| Crystal | Case | Method | Remark | Result |
|---|---|---|---|---|
| oxygen interstitial (O_i) in low-density amorphous InGaZnO<sub>4</sub>, density 5.53 g/cc | at a site where it rests at charge 0 as a peroxide ion, with O bonded to Ga at 1.86 Å, and O bonded to Zn at 2.12 Å, Zn at 2.14 Å, In at 2.22 Å, Fermi level at the conduction band minimum, against ½O2 | HISS | a learned potential made the glass; not checked against measurements, and a related check on crystals missed; a single hole may be bound too weakly; one site in one model | defect formation energy E^f[X^q] for q = -1 0.43 eV |
| cyclo[CH(SiCl)CHCHCHCH] adsorbed on Mo/Si-terminated tetragonal MoSi2(110) | - | optB88-vdW//rev-vdW-DF2 | the same calculation in rev-vdW-DF2 missed its lab check | ΔE<sub>form</sub> (ref. HCl(g), SiH<sub>4</sub>(g), CH<sub>4</sub>(g), H<sub>2</sub>(g)) 3.13 eV |
| atomic H adsorbed on Al/Ni-terminated NiAl(110) precovered with 12.8 Al per nm² | slab cell with a surface area of 0.94 nm² | optB88-vdW//rev-vdW-DF2 | the same calculation in rev-vdW-DF2 missed its lab check on clean surfaces | E<sub>f</sub> [reference species: H<sub>2</sub>(g)] -0.11 eV; ΔΔE_ads vs. clean surface (positive = weaker binding) 0.14 eV |
| CH3C(CH)(CH3)NH2 adsorbed on Mo(110) | - | optB88-vdW//rev-vdW-DF2 | the same calculation in rev-vdW-DF2 missed its lab check | reaction energy to form it from the gases CH<sub>4</sub>, NH<sub>3</sub> and H<sub>2</sub> 1.49 eV |
| incorporated water (one molecule, as H2O or two hydroxyls) in amorphous In-Ga-Zn-O with [In]:[Ga]:[Zn] = 10:1:1 | at a site beside a void where it rests at charge 0 as two hydroxyls, with O bonded to In at 2.12 Å, In at 2.29 Å, In at 2.30 Å, and O bonded to In at 2.09 Å, In at 2.14 Å, Fermi level at the conduction band minimum, against water vapour | HISS | a learned potential made the glass; not checked against measurements, and a related check on crystals missed; without dispersion; one site in one model | defect formation energy E^f[X^q] for q = 0 -1.13 eV |
| W(110) with adsorbed SiOH | - | rev-vdW-DF2 | this method missed its lab check | reaction energy to form it from the gases H<sub>2</sub>O, SiH<sub>4</sub> and H<sub>2</sub> -2.44 eV |
| CCH(O)CH<sub>2</sub>CH<sub>2</sub>CCHCH<sub>2</sub>CH ring adsorbed on Rh(211) | - | optB88-vdW//rev-vdW-DF2 | the same calculation in rev-vdW-DF2 missed its lab check | reaction energy to form it from the gases H<sub>2</sub>O, CH<sub>4</sub> and H<sub>2</sub> 6.96 eV |
| Si(CH3)(N(C(CH3)(NCH3))(CH3)) adsorbed on Ru(0001) | - | rev-vdW-DF2 | this method missed its lab check | ΔE<sub>form</sub> (ref. CH<sub>4</sub>(g), NH<sub>3</sub>(g), SiH<sub>4</sub>(g), H<sub>2</sub>(g)) 1.16 eV |